Computed values

| Formula | Space group | System | Functional | Result |
|---|---|---|---|---|
| MgZnO₂ | Pmc2₁ | Mn substitutional on Zn, chemically ordered alloy | r2SCAN meta-GGA | net atomic charge of Mn from Bader analysis, defect charge state +2 1.90 e; net atomic charge of Mn from Bader analysis, defect charge state +1 1.72 e; net atomic charge of Mn from Bader analysis, defect charge state 0 1.41 e |
| Aurivillius-phase SrBi2Ta2O9 | Cmc21 | Mn on Bi's site | r2SCAN meta-GGA | net atomic charge of Mn from Bader analysis, defect charge state +4 2.06 e; net atomic charge of Mn from Bader analysis, defect charge state +3 2.02 e; net atomic charge of Mn from Bader analysis, defect charge state +1 1.95 e; net atomic charge of Mn from Bader analysis, defect charge state 0 1.77 e; net atomic charge of Mn from Bader analysis, defect charge state -1 1.53 e |